At the rSCAN level, tetragonal BaNbCuAs2 (I-4m2) shows a density of states within about 0.2 eV of the Fermi energy of 0.665 states/eV per atom. At the DFT (r2SCAN) level, orthorhombic Ta2CSi (Pmc2_1) shows a density of states within about 0.2 eV of the Fermi energy of 0.295 states/eV per atom.